Crystal; Symmetry; System; Functional; Remark; Result
scheelite-type SrMoO4; I41/a; (001) surface, 6.1 Å film; HSE06@PBE; -; ionization potential (IP) 8.3 eV
Sr2FeH6(111); Fm-3m, no. 225; 8.6 Å film; TPSS; doubtful; electron affinity 0.9 eV